First-principles data

compound  system  method  remark  isotropic hf interaction constant a of ⁶⁹Ga [MHz]  axial hyperfine coupling constant b of ⁶⁹Ga (with A∥ = a + 2b) [MHz]
β-gallia  P_O center, charge 0, spin 1/2, on the O site with 3 Ga at a mean 1.91 Å, about Cs symmetry, nucleus: Ga with 3 O at 1.83 to 1.84 Å and 1 P at 2.20 Å, 2.2 Å from the atom with the most spin  r2SCAN on HSE06 geometries  this charge is never the stable one; the isotropic part lacks core polarization; in a test radical the isotropic part was over 25% off the all-electron value  -60.0  4.00
gallium(III) nitride (GaN)  Si_N center, charge 0, spin 1/2, about C1 symmetry, nucleus: Ga with 4 N at 1.93 to 1.95 Å, 4.99 Å from the atom with the most spin  DD-PBE0 on HSE06 geometries  the isotropic part lacks core polarization  24.3  3.62